Simulation summary

At the DFT (r2SCAN) level, Ta4Ga3Al (Pmm2) (+0.5% uniaxial deformation along [001]) shows a longest distance from Ga to its first shell of neighbours of 2.937 Å and a mean transverse strain of -0.131 %.

According to DFT (LDA), Sr2CaRuO6 (I4/m) has a volume of 13 Å³/atom.

According to DFT (r2SCAN), SnAu2InBi (P3m1) has a volume of 28 Å³/atom.

At the DFT-PBEsol level, ZrMnIrGe (F-43m) shows a formation energy of -0.4 eV/atom.